According to r²SCAN, monoclinic VNi$_4$Ir [C2/m] has a worst-axis resistivity scaling figure of merit ρ$_0$ × λ of 10.9 ×10⁻¹⁶ Ω m² and a degree of spin polarization of the current of 15 %. At the r2SCAN+rVV10 level, BaSrSn2Sb [Imm2] shows a Ba 5d contribution to N(E$_F$) in states per eV per Ba atom of 0.31, a Sr 4d contribution to N(E$_F$) in states per eV per Sr atom of 0.41, a Sn 5s contribution to N(E$_F$) in states per eV per Sn atom of 0.046, a Sn 5p contribution to N(E$_F$) in states per eV per Sn atom of 0.31, a Sb 5s contribution to N(E$_F$) in states per eV per Sb atom of 0.006 and a Sb 5p contribution to N(E$_F$) in states per eV per Sb atom of 0.27.